First-principles data

formula, space group, system, observed, theory, remark, workfunction [eV]
Mg2Cu, "Fddd, No. 70", "(010)-oriented surface, 6.7 Å film", -, r²SCAN, -, 3.76
Ni2B (dinickel boride), "I4/mcm, No. 140", "(101)-oriented surface, 8.1 Å film", -, GGA-PBE, -, 4.85
Co3Ni2Si10, "C2/m, No. 12", "(001)-oriented surface, 8.1 Å film", -, r²SCAN, -, 4.95
niccolite (nickel arsenide), -, "(11-20)-oriented surface, 7.2 Å film", -, GGA-PBE, -, 4.90
ZrTiNbN3, "Imm2, No. 44", "(010)-oriented surface, 8.8 Å film", -, WC, -, 2.61
MnBi (manganese bismuth), "P6_3/mmc, No. 194", "(10-10)-oriented surface, 7.3 Å film", -, GGA-PBEsol, -, 4.43
TaMo, -, "(010)-oriented film, about 9 Å thick ({110} on the underlying cubic axes), with W for the outermost Ta", -, GGA-PBEsol, -, 4.72
Ti, -, "(10-10) film, about 13 Å thick, with Nb for the outermost Ti", -, r²SCAN, -, 3.76
AgInBi, "Imm2, No. 44", "(100)-oriented surface, 8.0 Å film", -, RPBE, -, 3.86
Li4RhH4, "I4/m, No. 87", "(001)-oriented surface, 8.1 Å film", -, LDA, -, 2.98
TiGeSi, "F222, No. 22", "(110)-oriented surface, 4.2 Å film", -, GGA-PBEsol, doubtful, 3.92
SiC (silicon carbide), "R-3m, No. 166", "(11-20)-oriented surface, 4.6 Å film", "SiC (phase not stated): work function 3.5 eV (effective Richardson value, thermionic emission)", LDA, -, 4.52
PtAg3, "Pm-3m, No. 221", "(111)-oriented surface, 6.9 Å film", -, PW91, -, 4.95
CoNiSi4, "P4/mmm, No. 123", "(101)-oriented surface, 6.2 Å film", -, GGA-PBE, -, 4.98
AuCuIn8, "C222, No. 21", "(010)-oriented surface, 18.3 Å film", -, AM05, -, 3.69
Ag (silver), -, "(111)-oriented surface, 4.8 Å film", "work function 4.5 eV (single crystal, (111) face, 298 K, UPS secondary electron cutoff)", GGA-PBE, -, 4.55